First-principles data

compound  space group  functional  result
Ti20Ge9Sb3  Pm  r2SCAN  mean atoms-in-molecules (AIM) charge on Ti 1.08 e; mean atoms-in-molecules (AIM) charge on Ge -1.83 e; mean atoms-in-molecules (AIM) charge on Sb -1.72 e
HfTi4N4  I4/m  r2SCAN  mean atoms-in-molecules (AIM) charge on Hf 1.32 e; mean atoms-in-molecules (AIM) charge on Ti 1.58 e; mean atoms-in-molecules (AIM) charge on N -1.91 e
Sc3GaO  P63/mmc  r2SCAN  mean atoms-in-molecules (AIM) charge on Sc 1.33 e; mean atoms-in-molecules (AIM) charge on Ga -2.41 e; mean atoms-in-molecules (AIM) charge on O -1.52 e
Ti2VPd  P4/mmm  r2SCAN  mean atoms-in-molecules (AIM) charge on Ti 0.98 e; mean atoms-in-molecules (AIM) charge on V -0.47 e; mean atoms-in-molecules (AIM) charge on Pd -1.49 e
YZr₃Ir₂  Pmc2₁  r2SCAN  mean atoms-in-molecules (AIM) charge on Y 1.55 e; mean atoms-in-molecules (AIM) charge on Zr 1.42 e; mean atoms-in-molecules (AIM) charge on Ir -2.90 e
Cs2NaInF6  Fm-3m  r2SCAN  mean atoms-in-molecules (AIM) charge on Cs 0.92 e; mean atoms-in-molecules (AIM) charge on Na 0.91 e; mean atoms-in-molecules (AIM) charge on In 2.16 e; mean atoms-in-molecules (AIM) charge on F -0.82 e
C11H17NO6  P21  r²SCAN+rVV10  mean atoms-in-molecules (AIM) charge on C 0.65 e; mean atoms-in-molecules (AIM) charge on H 0.06 e; mean atoms-in-molecules (AIM) charge on O -1.16 e; mean atoms-in-molecules (AIM) charge on N -1.21 e
Ba₄RhCu₂Zn  P6̄m2  r²SCAN+rVV10  mean atoms-in-molecules (AIM) charge on Ba 0.77 e; mean atoms-in-molecules (AIM) charge on Rh -1.18 e; mean atoms-in-molecules (AIM) charge on Cu -0.64 e; mean atoms-in-molecules (AIM) charge on Zn -0.63 e
Ti₂NbSi  Cmcm  r2SCAN  mean atoms-in-molecules (AIM) charge on Ti 0.94 e; mean atoms-in-molecules (AIM) charge on Nb 0.08 e; mean atoms-in-molecules (AIM) charge on Si -1.96 e
Ba₉S₂Br₁₄  P3̄  r²SCAN+rVV10  mean atoms-in-molecules (AIM) charge on Ba 1.55 e; mean atoms-in-molecules (AIM) charge on S -1.40 e; mean atoms-in-molecules (AIM) charge on Br -0.80 e
CsAsF₄  P2₁  r2SCAN  mean atoms-in-molecules (AIM) charge on Cs 0.94 e; mean atoms-in-molecules (AIM) charge on As 2.04 e; mean atoms-in-molecules (AIM) charge on F -0.75 e
Ba₂RhGa₂  C2/m  r2SCAN  mean atoms-in-molecules (AIM) charge on Ba 1.10 e; mean atoms-in-molecules (AIM) charge on Rh -1.19 e; mean atoms-in-molecules (AIM) charge on Ga -0.50 e